{"formula": "Be3 Cu29 Ge4", "sg": "Cm, No. 8", "case": "(001) surface plane", "xc": "r2SCAN", "energy of chlorine adsorption with the regularized-restored SCAN (r²SCAN) functional [eV]": -1.35, "OH adsorption energy (r2SCAN) [eV]": -1.94, "ΔE(Cl*) − ΔE(OH*) computed with r2SCAN [eV]": 0.58}
{"formula": "In4 Mg3", "sg": "Cmmm, No. 65", "case": "(010) surface plane, slab: large", "xc": "r2SCAN", "energy of chlorine adsorption with the regularized-restored SCAN (r²SCAN) functional [eV]": -0.84}
{"formula": "MgAu3", "sg": "I4/mmm", "case": "(114) surface", "xc": "r2SCAN", "energy of chlorine adsorption with the regularized-restored SCAN (r²SCAN) functional [eV]": -1.05}